Relaxed structures from a DFT study of a Si dangling bond (backed by three C) near the interface of SiO2 on the polar faces of 4H-SiC

They can include metastable forms and reference structures, such as a clean host or a free molecule. Learned potentials proposed many of the starting structures, and made any amorphous part.

A reaction's end (C91H9O63SSi120, net moment 1 μB), relaxed in r2SCAN:
284
Lattice="11.0972 0 0 -0.4268 11.089 0 -0.8096 0.6209 25.9901" pbc="T T T"
C 4.07 4.63 0.518
C 4.935 1.632 0.638
C 3.174 7.622 0.619
C 7.964 1.039 0.725
C 1.89 2.38 0.749
C 0.975 5.3 0.718
C 6.161 6.861 0.694
C 8.279 9.025 0.692
C 2.32 10.558 0.747
C 10.854 0.109 0.752
C 10.017 3.049 0.775
C 7.037 3.888 0.77
C 9.186 6.065 0.803
C 0.186 8.286 0.791
C 5.306 9.813 0.773
Si 3.63 2.894 1.231
Si 2.757 5.85 1.164
Si 6.599 2.172 1.337
Si 5.745 5.128 1.294
Si 7.857 7.319 1.343
Si 4.88 8.083 1.324
Si 1.898 8.815 1.331
Si 7.036 10.319 1.258
Si 1.462 0.659 1.368
Si 0.609 3.577 1.372
Si 8.741 4.315 1.379
Si -0.222 6.583 1.424
Si 9.986 9.497 1.366
Si 4.036 11.04 1.351
Si 9.636 1.362 1.483
C 2.752 5.841 3.118
C 1.47 0.666 3.249
C 6.596 2.148 3.225
C 3.621 2.894 3.156
C 5.732 5.109 3.191
C 7.878 7.317 3.225
C 4.879 8.069 3.208
C 1.906 8.803 3.221
C 10.002 9.518 3.248
C 7.035 10.309 3.18
C 4.036 11.033 3.23
C 9.604 1.385 3.318
C 0.621 3.606 3.251
C 8.738 4.354 3.252
C -0.22 6.569 3.278
Si 6.172 0.426 3.849
Si 3.186 1.175 3.847
Si 5.312 3.384 3.834
Si 2.342 4.123 3.812
Si 7.441 5.592 3.847
Si 4.45 6.338 3.815
Si 1.498 7.07 3.842
Si 6.593 8.568 3.827
Si 0.212 1.893 3.909
Si 8.3 2.63 3.879
Si 10.447 4.841 3.881
Si 9.583 7.802 3.879
Si 3.607 9.304 3.854
Si 0.62 10.024 3.869
Si 8.728 10.748 3.887
C 6.17 0.414 5.743
C 3.184 1.169 5.75
C 5.313 3.378 5.734
C 2.343 4.123 5.724
C 7.443 5.594 5.738
C 4.453 6.341 5.72
C 1.493 7.071 5.739
C 6.59 8.563 5.727
C 3.607 9.301 5.75
C 0.201 1.895 5.785
C 8.297 2.63 5.76
C 10.443 4.848 5.761
C 9.585 7.805 5.762
C 0.621 10.027 5.765
C 8.724 10.752 5.769
Si 1.481 0.666 6.394
Si 9.579 1.393 6.377
Si 6.586 2.135 6.367
Si 3.612 2.89 6.376
Si 0.64 3.627 6.373
Si 8.728 4.359 6.365
Si 5.729 5.109 6.352
Si 2.762 5.842 6.374
Si -0.216 6.576 6.365
Si 7.864 7.325 6.356
Si 4.884 8.065 6.363
Si 1.907 8.796 6.382
Si 10.01 9.529 6.391
Si 7.015 10.275 6.386
Si 4.036 11.023 6.38
C 9.575 1.391 8.25
C 6.58 2.126 8.249
C 8.73 4.358 8.243
C 5.725 5.111 8.235
C -0.214 6.582 8.242
C 7.86 7.332 8.232
C 1.477 0.669 8.284
C 3.611 2.884 8.275
C 0.643 3.628 8.252
C 2.757 5.841 8.273
C 4.884 8.063 8.259
C 1.905 8.796 8.274
C 10.009 9.534 8.277
C 7.013 10.279 8.279
C 4.033 11.019 8.277
Si 10.038 3.106 8.845
Si 6.99 3.857 8.83
Si 9.161 6.115 8.824
Si 7.872 0.918 8.909
Si 4.881 1.651 8.928
Si 1.907 2.4 8.918
Si 4.032 4.607 8.909
Si 1.05 5.346 8.907
Si 6.162 6.83 8.883
Si 3.186 7.565 8.912
Si 0.196 8.301 8.899
Si 8.294 9.046 8.899
Si 5.307 9.784 8.915
Si 2.329 10.522 8.911
Si -0.666 11.266 8.902
C 10.048 3.095 10.706
C 6.98 3.848 10.68
C 9.158 6.122 10.674
C 7.873 0.923 10.821
C 1.903 2.408 10.824
C 4.034 4.606 10.813
C 1.047 5.343 10.821
C 6.161 6.829 10.78
C 3.188 7.566 10.821
C 0.189 8.297 10.794
C 8.291 9.045 10.796
C 5.306 9.784 10.819
C 2.324 10.523 10.802
C -0.672 11.276 10.793
C 4.877 1.649 10.853
Si 8.727 4.354 11.096
Si 1.467 0.675 11.408
Si 9.582 1.427 11.449
Si 6.598 2.164 11.447
Si 5.765 5.089 11.385
Si -0.26 6.563 11.402
Si 7.874 7.299 11.389
Si 1.892 8.797 11.421
Si 10.008 9.547 11.396
Si 7.015 10.281 11.44
Si 3.599 2.897 11.49
Si 0.599 3.62 11.457
Si 2.763 5.84 11.452
Si 4.898 8.061 11.461
Si 4.021 11.001 11.472
C 8.727 4.337 12.818
C 1.469 0.675 13.266
C 5.806 5.075 13.262
C -0.296 6.535 13.32
C 7.888 7.269 13.289
C 1.877 8.8 13.31
C 10.008 9.566 13.266
C 7.013 10.282 13.329
C 9.576 1.455 13.428
C 6.605 2.177 13.381
C 3.58 2.91 13.438
C 0.56 3.626 13.412
C 2.791 5.844 13.362
C 4.912 8.058 13.401
C 4.019 10.987 13.391
Si 7.618 5.428 13.797
Si 9.576 7.83 13.845
Si 8.335 2.873 13.873
Si 10.175 4.779 13.853
Si 4.561 6.3 13.928
Si 1.438 7.061 13.867
Si 0.608 10.049 13.895
Si 8.718 10.786 13.935
Si 6.163 0.432 13.97
Si 3.159 1.147 13.955
Si 0.218 1.874 13.994
Si 5.331 3.414 13.97
Si 2.259 4.171 14.047
Si 6.649 8.531 13.967
Si 3.565 9.236 14.028
C 8.671 4.372 15.137
O 4.837 6.188 15.545
O 9.505 8.001 15.47
O 0.661 10.215 15.543
O 6.061 0.441 15.59
O 2.954 1.03 15.587
O 5.454 3.632 15.603
O 6.961 8.586 15.605
O 8.709 10.549 15.575
O 0.422 1.659 15.657
O 2.083 4.383 15.662
H 0.456 6.638 15.739
O 3.354 9.036 15.65
Si 8.451 9.04 16.143
Si 1.532 0.552 16.224
H 8.645 4.406 16.222
Si 5.123 4.926 16.539
S -0.069 5.875 16.776
O 2.551 6.797 16.966
H 10.385 1.77 17.084
Si 2.277 5.178 17.112
Si 3.125 8.29 17.086
Si 6.221 0.766 17.152
O 7.438 1.814 17.324
O 3.816 4.635 17.421
H -0.028 6.927 17.605
O 6.242 5.271 17.661
O 8.747 8.946 17.707
O 4.872 1.45 17.753
O 4.58 8.232 17.764
O 1.235 11.509 17.823
O 6.11 10.44 17.896
O 10.012 1.563 17.953
O 2.107 9.104 18.066
Si 8.598 2.172 18.394
O 8.706 3.793 18.549
O 1.627 4.622 18.513
Si 5.589 9.1 18.652
O 8.917 6.497 18.779
Si 1.498 10.333 18.936
Si 8.372 8.011 18.972
O 6.77 8.088 19.082
Si 4.565 2.194 19.166
Si 5.844 5.04 19.253
O 3.001 2.533 19.369
O 5.47 3.481 19.421
Si 8.662 5.077 19.538
O 0.078 10.015 19.635
H 4.797 5.937 19.733
O 8.168 1.45 19.78
Si 1.946 3.675 19.775
O 4.844 9.544 19.998
O 7.18 5.227 20.162
O 2.515 10.683 20.17
O 5.025 1.14 20.295
O 0.548 3.003 20.271
O 9.044 8.633 20.286
O 9.78 4.872 20.68
Si 4.065 10.764 20.686
Si -0.984 9.716 20.818
O 2.498 4.571 21.038
Si 8.674 1.172 21.284
Si -0.524 3.613 21.335
O 9.29 11.015 21.321
O 9.501 2.491 21.747
O 1.07 6.678 21.769
O -0.202 9.026 22.057
O 7.356 0.914 22.211
O 4.513 10.665 22.241
Si 1.651 5.233 22.252
O 0.377 4.237 22.554
Si 0.205 7.637 22.751
Si 5.625 11.523 23.071
O 9.967 6.809 23.196
O 2.495 5.534 23.597
O 5.228 1.58 23.827
O 1.14 7.929 24.047
O 8.832 4.465 24.093
O 4.1 3.705 24.219
O 9.774 2.035 24.314
O 5.081 5.987 24.315
O 3.941 8.182 24.262
O 6.679 8.247 24.27
O 2.396 10.117 24.329
O 8.711 10.377 24.323
O 6.161 10.656 24.313
O 0.003 11.236 24.323
O 2.624 1.583 24.356
Si 9.592 5.883 24.462
Si 3.684 5.176 24.635
Si 4.076 2.208 24.743
Si 5.324 7.513 24.816
Si 2.446 8.561 24.76
Si 7.32 9.67 24.83
Si 1.503 11.318 24.894
Si 9.637 11.626 24.878
Si 8.802 3.125 25.037
O 7.45 2.142 25.316
O -0.093 5.668 25.278
O 8.55 6.769 25.345
H 1.001 3.013 25.644
H 6.257 4.5 25.665
H -0.643 8.86 25.686
H 4.462 10.443 25.671

A reaction's end (C91H9O63SSi120, net moment 1 μB), relaxed in r2SCAN:
284
Lattice="11.0972 0 0 -0.4268 11.089 0 -0.8096 0.6209 25.9901" pbc="T T T"
C 4.064 4.636 0.496
C 4.936 1.635 0.64
C 3.174 7.627 0.618
C 7.963 1.042 0.729
C 0.975 5.303 0.72
C 6.161 6.864 0.692
C 8.278 9.028 0.695
C 2.321 10.562 0.75
C 10.853 0.114 0.755
C 1.889 2.384 0.751
C 10.016 3.053 0.777
C 7.036 3.891 0.77
C 9.187 6.068 0.807
C 0.186 8.291 0.794
C 5.307 9.817 0.776
Si 3.629 2.9 1.226
Si 2.758 5.855 1.162
Si 6.599 2.177 1.341
Si 5.742 5.131 1.286
Si 7.857 7.322 1.345
Si 4.881 8.086 1.325
Si 1.899 8.82 1.333
Si 7.036 10.323 1.264
Si 1.462 0.663 1.37
Si 0.608 3.581 1.375
Si 8.741 4.319 1.383
Si -0.222 6.587 1.427
Si 9.985 9.501 1.369
Si 4.037 11.044 1.354
Si 9.636 1.367 1.487
C 2.755 5.846 3.119
C 6.599 2.154 3.229
C 3.624 2.901 3.156
C 5.734 5.114 3.188
C 7.88 7.321 3.229
C 4.883 8.073 3.21
C 1.909 8.807 3.223
C 7.038 10.315 3.187
C 4.04 11.038 3.234
C 1.471 0.671 3.251
C 9.605 1.392 3.323
C 0.621 3.612 3.254
C 8.739 4.359 3.257
C -0.218 6.575 3.281
C 10.003 9.524 3.252
Si 3.188 1.18 3.847
Si 5.315 3.39 3.837
Si 2.343 4.128 3.813
Si 4.455 6.342 3.818
Si 1.5 7.075 3.843
Si 6.597 8.573 3.832
Si 6.176 0.433 3.856
Si 0.213 1.899 3.913
Si 8.303 2.636 3.886
Si 10.449 4.847 3.887
Si 7.443 5.597 3.851
Si 9.586 7.807 3.883
Si 3.612 9.308 3.855
Si 0.622 10.029 3.87
Si 8.73 10.756 3.893
C 3.188 1.175 5.749
C 5.32 3.385 5.739
C 2.345 4.129 5.727
C 7.449 5.6 5.746
C 4.463 6.344 5.725
C 1.496 7.077 5.741
C 6.598 8.569 5.734
C 3.615 9.306 5.749
C 6.177 0.425 5.753
C 0.204 1.902 5.788
C 8.303 2.639 5.769
C 10.446 4.855 5.767
C 9.589 7.813 5.767
C 0.625 10.033 5.765
C 8.729 10.764 5.776
Si 1.485 0.671 6.393
Si 9.585 1.405 6.39
Si 6.594 2.148 6.383
Si 3.617 2.896 6.374
Si 0.64 3.633 6.38
Si 8.734 4.367 6.379
Si 5.74 5.112 6.366
Si 2.768 5.848 6.372
Si -0.215 6.584 6.372
Si 7.872 7.33 6.367
Si 4.892 8.07 6.365
Si 1.914 8.803 6.378
Si 10.014 9.539 6.394
Si 7.022 10.283 6.394
Si 4.043 11.029 6.38
C 7.872 7.334 8.248
C 1.481 0.674 8.281
C 9.583 1.409 8.268
C 6.594 2.144 8.273
C 3.618 2.89 8.267
C 0.642 3.634 8.263
C 8.74 4.367 8.259
C 5.743 5.112 8.256
C 2.767 5.849 8.266
C -0.213 6.59 8.253
C 4.895 8.07 8.26
C 1.915 8.805 8.266
C 10.013 9.547 8.279
C 7.023 10.286 8.287
C 4.042 11.026 8.274
Si 7.882 0.924 8.922
Si 4.888 1.658 8.923
Si 1.916 2.404 8.906
Si 10.035 3.126 8.881
Si 7.022 3.871 8.877
Si 4.039 4.612 8.903
Si 1.062 5.356 8.901
Si 9.164 6.11 8.855
Si 6.171 6.838 8.893
Si 3.196 7.574 8.906
Si 0.205 8.318 8.889
Si 8.302 9.049 8.91
Si 5.316 9.791 8.917
Si 2.338 10.532 8.903
Si -0.663 11.278 8.91
C 9.168 6.118 10.718
C 7.884 0.927 10.832
C 4.885 1.654 10.838
C 1.917 2.408 10.8
C 10.05 3.12 10.763
C 7.032 3.867 10.754
C 4.04 4.61 10.799
C 1.065 5.357 10.804
C 6.168 6.837 10.79
C 3.2 7.58 10.812
C 0.204 8.325 10.771
C 8.298 9.044 10.811
C 5.316 9.792 10.822
C 2.332 10.537 10.79
C -0.672 11.29 10.806
Si 8.77 4.378 11.275
Si 1.474 0.684 11.402
Si 6.598 2.16 11.445
Si 0.641 3.626 11.438
Si 5.76 5.099 11.386
Si 2.776 5.853 11.44
Si -0.233 6.598 11.368
Si 7.878 7.298 11.418
Si 1.906 8.817 11.408
Si 10.016 9.556 11.4
Si 7.024 10.284 11.448
Si 9.583 1.44 11.481
Si 3.607 2.897 11.467
Si 4.906 8.07 11.465
Si 4.026 11.007 11.467
C 8.831 4.387 13.065
C 5.769 5.08 13.242
C -0.237 6.602 13.239
C 1.468 0.688 13.259
C 6.58 2.161 13.346
C 2.794 5.871 13.345
C 7.883 7.259 13.328
C 1.892 8.825 13.281
C 10.013 9.567 13.271
C 7.021 10.286 13.338
C 3.591 2.902 13.402
C 0.648 3.628 13.364
C 4.92 8.066 13.409
C 4.016 10.983 13.39
C 9.566 1.473 13.479
Si 10.443 4.884 13.841
Si 9.596 7.822 13.844
Si 3.161 1.15 13.946
Si 8.249 2.85 13.95
Si 7.523 5.419 13.876
Si 4.548 6.31 13.921
Si 1.45 7.107 13.873
Si 0.618 10.057 13.885
Si 8.729 10.787 13.949
Si 6.155 0.428 13.956
Si 0.23 1.896 13.997
Si 5.314 3.406 13.95
Si 2.321 4.181 14.011
Si 6.657 8.538 13.981
Si 3.559 9.23 14.032
C 7.805 4.143 15.284
H 1.262 7.164 15.315
O 9.537 7.959 15.482
O 0.672 10.229 15.531
O 6.049 0.447 15.574
O 2.97 1.031 15.58
O 5.276 3.594 15.595
O 2.203 4.394 15.641
O 4.8 6.178 15.552
O 6.982 8.576 15.616
O 8.736 10.526 15.582
O 0.454 1.686 15.655
O 3.324 8.947 15.65
S -0.645 4.842 15.999
Si 8.481 9.018 16.145
Si 1.544 0.56 16.219
H 9.627 5.882 16.196
H 7.692 4.104 16.353
Si 5.132 4.917 16.532
Si 6.196 0.729 17.144
H 10.406 1.816 17.115
Si 2.381 5.126 17.09
O 2.386 6.747 17.057
Si 3.053 8.231 17.101
O 7.428 1.753 17.334
O 3.873 4.663 17.512
O 6.258 5.255 17.65
O 8.755 8.946 17.71
O 4.863 1.436 17.751
O 4.51 8.143 17.79
O 6.043 10.375 17.844
O 1.233 11.508 17.821
O 10.006 1.532 17.948
O 2.071 9.098 18.057
O 1.484 4.555 18.315
Si 8.59 2.131 18.393
O 8.677 3.753 18.54
Si 5.551 9.04 18.627
O 8.931 6.466 18.697
Si 8.376 7.976 18.944
Si 1.469 10.322 18.932
O 6.764 8.052 19.036
Si 4.544 2.199 19.151
Si 5.854 5.028 19.249
O 2.982 2.584 19.282
O 5.48 3.466 19.419
Si 8.673 5.063 19.494
Si 1.872 3.691 19.644
O 0.048 10.021 19.633
H 4.816 5.928 19.737
O 8.155 1.41 19.776
O 4.837 9.534 19.976
O 7.199 5.235 20.137
O 0.514 2.991 20.19
O 2.494 10.654 20.166
O 4.96 1.145 20.296
O 9.039 8.577 20.276
O 9.78 4.861 20.646
Si 4.048 10.746 20.67
Si 10.088 9.685 20.809
O 2.425 4.641 20.868
Si 8.663 1.149 21.281
Si -0.528 3.595 21.29
O 9.251 10.972 21.322
O 9.511 2.465 21.722
O 1.054 6.692 21.746
O -0.219 9.021 22.059
O 7.343 0.919 22.211
Si 1.648 5.239 22.167
O 4.515 10.648 22.221
O 0.402 4.214 22.489
Si 0.202 7.636 22.749
Si 5.614 11.51 23.063
O 9.97 6.8 23.197
O 2.532 5.498 23.5
O 5.212 1.559 23.824
O 1.152 7.916 24.037
O 8.835 4.464 24.093
O 4.124 3.701 24.221
O 9.768 2.036 24.312
O 5.081 5.994 24.303
O 3.942 8.188 24.262
O 6.684 8.245 24.273
O 2.389 10.121 24.327
O 8.708 10.38 24.327
O 6.156 10.647 24.306
O 0 11.239 24.327
O 2.619 1.591 24.363
Si 9.595 5.881 24.466
Si 3.682 5.176 24.599
Si 4.077 2.205 24.746
Si 5.325 7.515 24.814
Si 2.446 8.565 24.759
Si 7.318 9.671 24.832
Si 1.5 11.323 24.898
Si 9.634 11.63 24.881
Si 8.8 3.126 25.039
O 7.446 2.144 25.319
O -0.088 5.668 25.279
O 8.554 6.768 25.349
H 0.997 3.017 25.646
H 6.258 4.499 25.666
H -0.645 8.865 25.689
H 4.466 10.449 25.674

A reaction's end (C91H9O63SSi120, net moment 1 μB), relaxed in r2SCAN:
284
Lattice="11.0972 0 0 -0.4268 11.089 0 -0.8096 0.6209 25.9901" pbc="T T T"
C 4.065 4.632 0.512
C 4.932 1.632 0.639
C 3.17 7.623 0.622
C 7.959 1.04 0.729
C 0.972 5.299 0.721
C 6.158 6.862 0.697
C 8.276 9.026 0.695
C 2.316 10.558 0.749
C 10.85 0.109 0.754
C 1.886 2.38 0.751
C 10.013 3.049 0.776
C 7.032 3.888 0.772
C 9.182 6.065 0.805
C 0.182 8.287 0.794
C 5.302 9.813 0.775
Si 3.625 2.895 1.231
Si 2.753 5.851 1.167
Si 6.595 2.173 1.342
Si 5.74 5.129 1.295
Si 7.853 7.32 1.346
Si 4.876 8.083 1.328
Si 1.894 8.816 1.335
Si 7.032 10.319 1.263
Si 1.458 0.659 1.371
Si 0.605 3.577 1.375
Si 8.737 4.315 1.383
Si -0.226 6.583 1.427
Si 9.982 9.497 1.37
Si 4.032 11.04 1.353
Si 9.632 1.363 1.486
C 2.747 5.841 3.12
C 6.591 2.149 3.228
C 3.617 2.895 3.157
C 5.727 5.11 3.192
C 7.873 7.317 3.228
C 4.875 8.069 3.211
C 1.901 8.803 3.224
C 7.031 10.309 3.184
C 4.031 11.033 3.233
C 1.465 0.666 3.251
C 9.599 1.385 3.321
C 0.616 3.607 3.254
C 8.733 4.354 3.255
C -0.225 6.57 3.281
C 9.997 9.519 3.252
Si 3.18 1.175 3.85
Si 5.306 3.384 3.837
Si 2.337 4.123 3.815
Si 4.445 6.339 3.819
Si 1.493 7.07 3.846
Si 6.588 8.568 3.831
Si 6.167 0.426 3.854
Si 0.207 1.893 3.914
Si 8.295 2.63 3.883
Si 10.442 4.842 3.886
Si 7.436 5.592 3.85
Si 9.579 7.802 3.883
Si 3.602 9.304 3.858
Si 0.615 10.024 3.874
Si 8.723 10.749 3.892
C 6.164 0.414 5.747
C 5.307 3.378 5.737
C 2.337 4.124 5.728
C 7.437 5.593 5.741
C 4.447 6.34 5.723
C 1.487 7.072 5.742
C 6.584 8.563 5.73
C 3.178 1.17 5.752
C 0.195 1.896 5.789
C 8.292 2.63 5.763
C 10.438 4.848 5.765
C 9.58 7.805 5.766
C 3.601 9.301 5.753
C 0.616 10.028 5.77
C 8.719 10.753 5.773
Si 1.475 0.667 6.401
Si 9.573 1.394 6.383
Si 6.58 2.136 6.372
Si 3.605 2.89 6.38
Si 0.634 3.628 6.379
Si 8.723 4.359 6.37
Si 5.724 5.109 6.356
Si 2.755 5.842 6.379
Si -0.222 6.577 6.371
Si 7.859 7.325 6.36
Si 4.878 8.064 6.367
Si 1.901 8.796 6.387
Si 10.005 9.53 6.397
Si 7.009 10.275 6.39
Si 4.03 11.023 6.384
C 8.725 4.358 8.246
C 5.719 5.11 8.238
C -0.22 6.582 8.249
C 7.854 7.332 8.235
C 1.47 0.67 8.291
C 9.57 1.392 8.256
C 6.574 2.127 8.253
C 3.602 2.884 8.278
C 0.636 3.629 8.259
C 2.748 5.842 8.278
C 4.877 8.063 8.262
C 1.898 8.796 8.279
C 10.004 9.534 8.282
C 7.007 10.279 8.282
C 4.025 11.018 8.279
Si 6.987 3.858 8.835
Si 9.154 6.115 8.83
Si 7.866 0.918 8.912
Si 4.873 1.65 8.928
Si 1.897 2.403 8.928
Si 10.032 3.107 8.855
Si 4.023 4.607 8.911
Si 1.043 5.346 8.919
Si 6.156 6.831 8.886
Si 3.179 7.565 8.918
Si 0.189 8.3 8.907
Si 8.288 9.045 8.904
Si 5.3 9.784 8.917
Si 2.322 10.522 8.916
Si -0.673 11.266 8.909
C 10.044 3.096 10.717
C 6.98 3.849 10.685
C 9.152 6.124 10.678
C 7.867 0.922 10.822
C 4.867 1.648 10.848
C 1.89 2.412 10.839
C 4.024 4.605 10.812
C 1.039 5.344 10.836
C 6.154 6.829 10.782
C 3.181 7.566 10.827
C 0.182 8.296 10.801
C 8.285 9.044 10.8
C 5.299 9.784 10.821
C 2.314 10.523 10.806
C -0.68 11.275 10.802
Si 8.729 4.359 11.115
Si 1.458 0.676 11.416
Si 6.588 2.163 11.438
Si 5.754 5.088 11.377
Si -0.269 6.563 11.422
Si 7.869 7.297 11.394
Si 1.884 8.795 11.43
Si 10.002 9.545 11.403
Si 7.01 10.28 11.439
Si 9.575 1.429 11.455
Si 3.591 2.896 11.488
Si 0.586 3.629 11.489
Si 2.755 5.84 11.463
Si 4.891 8.06 11.462
Si 4.012 11 11.471
C 8.753 4.35 12.835
C 5.79 5.072 13.248
C 1.459 0.676 13.276
C -0.307 6.537 13.33
C 7.879 7.266 13.296
C 1.871 8.798 13.315
C 10.001 9.564 13.276
C 7.009 10.281 13.33
C 9.566 1.458 13.436
C 6.593 2.171 13.36
C 3.579 2.905 13.437
C 2.788 5.842 13.373
C 4.907 8.058 13.404
C 4.011 10.984 13.393
C 0.551 3.638 13.467
Si 7.594 5.417 13.782
Si 8.31 2.876 13.858
Si 4.559 6.299 13.923
Si 1.425 7.058 13.901
Si 9.574 7.823 13.85
Si 0.604 10.045 13.901
Si 8.713 10.788 13.933
Si 6.157 0.432 13.957
Si 3.152 1.145 13.956
Si 0.208 1.877 14.008
Si 5.329 3.409 13.956
Si 10.156 4.805 13.97
Si 6.646 8.53 13.968
Si 3.556 9.231 14.028
Si 2.275 4.167 14.057
C 8.52 4.334 15.134
O 4.868 6.19 15.545
O 9.511 7.974 15.489
O 6.066 0.448 15.578
O 2.951 1.034 15.591
O 5.463 3.624 15.594
O 6.968 8.586 15.607
O 0.662 10.212 15.551
O 8.716 10.546 15.575
O 0.41 1.65 15.675
O 2.222 4.349 15.702
O 3.356 9.025 15.656
Si 8.459 9.039 16.14
Si 1.534 0.547 16.23
H 8.41 4.335 16.215
S -0.118 5.48 16.359
Si 5.231 4.937 16.519
H 9.91 6.152 16.817
H -0.491 4.318 16.924
O 2.487 6.786 16.951
Si 6.228 0.752 17.14
H 10.344 1.634 17.051
Si 2.455 5.169 17.109
Si 3.103 8.277 17.084
O 7.451 1.795 17.324
O 3.961 4.688 17.484
O 6.356 5.267 17.639
O 4.889 1.451 17.746
O 8.754 8.963 17.706
O 4.556 8.188 17.776
O 1.242 11.506 17.831
O 6.095 10.412 17.867
O 10.02 1.544 17.959
O 2.106 9.098 18.07
Si 8.606 2.158 18.394
O 1.649 4.639 18.42
O 8.755 3.785 18.53
Si 5.585 9.072 18.634
O 8.956 6.493 18.716
Si 1.501 10.327 18.941
Si 8.39 8.005 18.952
O 6.782 8.067 19.051
Si 4.6 2.207 19.154
Si 5.908 5.036 19.227
O 3.043 2.591 19.331
O 5.541 3.474 19.4
Si 8.71 5.081 19.511
O 0.084 10.018 19.65
Si 1.967 3.718 19.718
H 4.864 5.937 19.7
O 8.164 1.468 19.788
O 4.862 9.544 19.984
O 7.236 5.235 20.145
O 0.575 3.036 20.208
O 2.529 10.68 20.166
O 5.027 1.149 20.29
O 9.055 8.605 20.279
O 9.822 4.883 20.656
Si 4.082 10.763 20.674
Si -0.988 9.704 20.818
O 2.504 4.634 20.969
Si 8.685 1.179 21.286
Si -0.486 3.616 21.303
O 9.272 11 21.308
O 9.552 2.485 21.719
O 1.067 6.697 21.763
O -0.218 9.028 22.071
O 7.37 0.943 22.223
Si 1.671 5.256 22.219
O 4.539 10.668 22.227
O 0.422 4.229 22.519
Si 0.2 7.639 22.758
Si 5.635 11.533 23.071
O 9.967 6.799 23.195
O 2.52 5.542 23.563
O 5.223 1.581 23.823
O 8.834 4.461 24.091
O 1.137 7.925 24.052
O 4.096 3.704 24.218
O 9.762 2.03 24.309
O 5.087 5.987 24.317
O 3.937 8.179 24.265
O 6.675 8.251 24.273
O 2.391 10.115 24.328
O 8.712 10.372 24.326
O 6.167 10.662 24.311
O 0.001 11.239 24.324
O 2.624 1.581 24.357
Si 9.59 5.879 24.465
Si 3.686 5.179 24.628
Si 4.074 2.207 24.745
Si 5.323 7.514 24.82
Si 2.443 8.56 24.765
Si 7.318 9.671 24.834
Si 1.5 11.318 24.897
Si 9.634 11.625 24.881
Si 8.798 3.123 25.039
O 7.443 2.143 25.319
O -0.095 5.667 25.28
O 8.545 6.765 25.346
H 0.996 3.013 25.646
H 6.253 4.499 25.668
H -0.648 8.861 25.689
H 4.459 10.444 25.672
